Simulation summary

| Formula | Space group | Case | Method | Remark | Energy of formation [eV] |
|---|---|---|---|---|---|
| zinc-blende BP | F-43m, No. 216 | neutral native B interstitial, 54-atom cell, B-rich | PET-OMat-S (machine-learned potential) | - | 5.3 |
| ordered InP0.4As0.6 | Cm, No. 8 | neutral As vacancy defect (site 1 of 3), 30-atom cell, from the pure elements | DFT (LDA) | doubtful: it includes the strain energy of another functional's geometry | 2.4 |